First-principles data

r²SCAN run on Ti2CSb (P6_3/mmc, #194) finished: rigidity modulus = 54 GPa, Young modulus = 143 GPa
r²SCAN run on CuV2Te4 (Pm, #6) finished: rigidity modulus = 23 GPa, Young modulus = 61 GPa
r2SCAN+U run on FePO4·H2O (C2/c, #15) finished: rigidity modulus = 45 GPa, Young modulus = 113 GPa
r²SCAN run on Hf5NbC6 (C2/m, #12) finished: rigidity modulus = 205 GPa, Young modulus = 487 GPa
r2SCAN+rVV10 run on Sc3InS6 (C2/c, #15) finished: rigidity modulus = 37 GPa, Young modulus = 91 GPa
r2SCAN+U run on Cr8O21 (P1, #1) finished: rigidity modulus = 17 GPa, Young modulus = 41 GPa
r²SCAN run on Hf4Zr4N5 (Pmm2) finished: rigidity modulus = 92 GPa, Young modulus = 240 GPa
r2SCAN+rVV10 run on BiScS3 (Pnma, #62) finished: rigidity modulus = 24 GPa, Young modulus = 61 GPa
r²SCAN run on Mn4Fe2Ga3 (P-3m1, #164) finished: rigidity modulus = 43 GPa, Young modulus = 113 GPa
r²SCAN run on ZrTa3C4 (I4/mmm, #139) finished: rigidity modulus = 222 GPa, Young modulus = 538 GPa
r2SCAN+rVV10 run on Ho3ScO6 (R-3, #148) finished: rigidity modulus = 71 GPa, Young modulus = 186 GPa
r²SCAN run on Y2Co15Al2 (R-3m) finished: rigidity modulus = 64 GPa, Young modulus = 169 GPa
r2SCAN+rVV10 run on BiInS3 (Pnma) finished: rigidity modulus = 20 GPa, Young modulus = 53 GPa
r²SCAN run on Cr3B2 (P4/mbm, #127) finished: rigidity modulus = 213 GPa, Young modulus = 496 GPa
r²SCAN run on Pt2NiGe (Fmmm) finished: rigidity modulus = 62 GPa, Young modulus = 169 GPa
r²SCAN run on CuIn3Sb2Te2 (P-4m2, #115) finished: rigidity modulus = 22 GPa, Young modulus = 56 GPa
r²SCAN run on SmMn2 (Cmcm, #63) finished: rigidity modulus = 36 GPa, Young modulus = 88 GPa
r²SCAN run on alpha-ScO(OH) finished: rigidity modulus = 61 GPa, Young modulus = 153 GPa
r2SCAN+rVV10 run on PbLa2O2 (I4/mmm, #139) finished: rigidity modulus = 33 GPa, Young modulus = 83 GPa
r²SCAN run on Fe2P-type Mn2P (P-62m, #189) finished: rigidity modulus = 87 GPa, Young modulus = 207 GPa
r²SCAN run on YMnB (P4/nmm, #129) finished: rigidity modulus = 53 GPa, Young modulus = 130 GPa
r²SCAN run on BaTi4O9 (Pmmn, #59) finished: rigidity modulus = 60 GPa, Young modulus = 159 GPa
r2SCAN+rVV10 run on Cs4P2Se9 (C2/c, #15) finished: rigidity modulus = 7 GPa, Young modulus = 18 GPa
r²SCAN run on Sc2Zr3N4 (C2/m) finished: rigidity modulus = 131 GPa, Young modulus = 322 GPa